Simulation summary

AgNiFeSnO5 [Cmc2_1] by r2SCAN+U → formation energy -1.33 eV per atom
FeNi2Ge3 [Pnma] by DFT (r2SCAN) → formation energy -0.14 eV per atom